DFT results

When Be (P63/mmc) is measured, the work function is 4.98 eV (thermionic). We ran PBEsol on Be(112̄0) surface (P6₃/mmc, No. 194) (13.6 Å slab) and found that its E_vac − EF is 3.95 eV. We ran PBE on Ba₃P₄(010) surface (Fdd2, No. 43) (9.2 Å slab) and found that its calculated minimum direct energy gap is 0.598 eV. We ran r2SCAN on ordered ThSi₀.₅Ge₀.₅ (Pmc2₁, No. 26) and found that its heat of formation is -0.76 eV atom⁻¹. We ran LDA on a neutral Al interstitial in PdNiAl3 (P3m1) (30-atom cell) and found that its density of states N(E) averaged over approximately EF ± 0.4 eV is 0.229 states/eV per atom. We ran rev-vdW-DF2 on Ti₂CN (P4/mmm, No. 123) and found that its calculated VBM–CBM gap is 0.00 eV. When HfZr2AlC4 (Pmmm) is calculated with SevenNet-0 (machine-learned potential), the heat of formation is -0.52 eV atom⁻¹. We ran r2SCAN+rVV10 on W₂MoNbS₃Se₅ (Pm, No. 6) (remark: doubtful: it includes the strain energy of another functional's geometry) and found that its heat of formation is -0.83 eV atom⁻¹. We ran HSE06@PBE on Cd₂MgS₃(100) surface (Pmn2₁, No. 31) (8.2 Å slab) and found that its VBM depth below vacuum is 6.86 eV. When the neutral Ge self-interstitial in ordered Si₂.₅Ge₀.₅N₄ (Pm, No. 6) (vs. pure elements, 28 atoms/cell) is calculated with MACE-MPA-0 (machine-learned potential), the formation energy is 4.06 eV. When a neutral H interstitial in osbornite (TiN) (32 atoms per supercell) is calculated with PBE, the maximum atomic displacement in the host lattice is 0.185 angstrom. When Ca3S2Se (P-6m2) is calculated with r2SCAN, the average electron effective mass is 0.60 m_0. We ran PBE on cubic CdF₂(111) surface (12.7 Å slab) and found that its surface formation energy is 0.32 J/m². When the (100) surface of WMoSi4 (Cmmm) (9.1 Å film) is calculated with r2SCAN, the E_vac − EF is 4.26 eV. In experiments on PdSi (Pnma), the formation enthalpy is -57.8 kJ/mol. When PdSi (P2₁3, No. 198) is calculated with PW91 (remark: doubtful: it includes the strain energy of another functional's geometry), the heat of formation is -0.34 eV atom⁻¹. We ran PBEsol on MoTaN₂ (P3̄m1, No. 164) and found that its lowest ω_opt(Γ) (< 0 if imaginary) is 171.2 cm^-1. When FeMnNi₂(110) surface (P4/mmm, No. 123) (3.7 Å slab) is calculated with PBE, the calculated VBM–CBM gap is 0.00 eV. When Ga₂AlAs₂Sb (P1, No. 1) is calculated with PBE, the average volume per atom is 25.8 A^3/atom. We ran LDA on a neutral Li interstitial in VWS₄ (P6̄m2, No. 187) (vs. pure elements, 24 atoms/cell) (remark: doubtful: it includes the strain energy of another functional's geometry) and found that its formation energy is -2.29 eV. When rock-salt HfN(001) surface (13.5 Å slab) is calculated with r2SCAN, the mean distance to the closest neighbouring atom is 2.202 angstrom, the separation of the film's two opposite outermost atomic planes is 11.45 angstrom and the smallest interatomic separation is 2.105 angstrom. When ZrVP (Pnma) is calculated with PBEsol, the heat of formation is -1.22 eV atom⁻¹. When Ti3CN2 (P21/m) is calculated with WC, the density of states N(E) averaged over approximately EF ± 0.4 eV is 0.344 states/eV per atom. We ran r2SCAN+rVV10 on OsMnTi₂ (Fm3̄m, No. 225) (remark: doubtful) and found that its density of states N(E) averaged over approximately EF ± 0.4 eV is 0.596 states/eV per atom and its spin polarization ratio near the Fermi energy is -65.29 %. We ran r2SCAN on ordered Hf₀.₅Ti₀.₅S₂(010) surface (Cmmm, No. 65) (16.8 Å slab) and found that its surface formation energy is 0.27 J/m². We ran LDA on the (001) surface of anhydrite (CaSO₄) (Cmcm, No. 63) (7.0 Å slab) and found that its VBM depth below vacuum is 7.41 eV.